Simulation summary

Pb2SeS in P4/mmm, As substituting for Se, under +0.75% of biaxial strain in the (001) plane, 1 in 8 by PET-OMAD-S (machine-learned potential) -> energy of substitution 1.3 eV
NaMoO$_{3}$F (010) in P2$_{1}$/m, 3.7 Å film by MS2 -> EA 4.2 eV
In4NAs2Sb in R3m, neutral N-on-As antisite (site 1 of 2), 32-atom cell by PBEsol -> average DOS within approximately ±0.4 eV of the Fermi level 0.165 states/eV per atom
Ga$_{6}$Sn in P4/nbm by HSE06 (remark: doubtful) -> average DOS within approximately ±0.4 eV of the Fermi level 0.332 states/eV per atom
Pd$_{3}$PtGe$_{2}$ (001) in C2/c, 7.6 Å film by PBEsol -> E$_{surf}$ 1.4 J m-2
TaPd$_{2}$Zn (110) in P4/mmm, 6.0 Å film by HSE06 -> calculated E$_{gap}$ 0.0 eV
CaCo$_{2}$B$_{2}$N (100) in I4/mmm, 5.1 Å film by HSE12s -> max. atomic spin moment m$_{s}$ 1.959 μB
Co$_{2}$PtTe$_{4}$ in I4$_{1}$/amd, Se replacing Te, 1 in 16 by PBEsol -> average DOS within approximately ±0.4 eV of the Fermi level 0.433 states/eV per atom
BaCuCrAs2 in I-4m2, tetragonal by r2SCAN (remark: doubtful: it includes the strain energy of another functional's geometry) -> E$_{form}$ -0.7 eV atom⁻¹
In$_{7}$GaP$_{4}$As$_{4}$ in Pmm2, Se replacing As (next to 4 In), 1 in 8 by PBEsol+D3 (remark: doubtful: it includes the strain energy of another functional's geometry) -> energy of substitution -0.2 eV
KPO$_{2}$H$_{2}$ in C2/c, Si replacing P, 1 in 4 by r2SCAN -> calculated largest eigenvalue gap in the neighborhood of the Fermi level 5.142 eV, calculated occupied-unoccupied gap 0.670 eV
Ag$_{2}$Cu$_{3}$NiSn$_{2}$ in Pmm2 by PBEsol -> average DOS within approximately ±0.4 eV of the Fermi level 0.360 states/eV per atom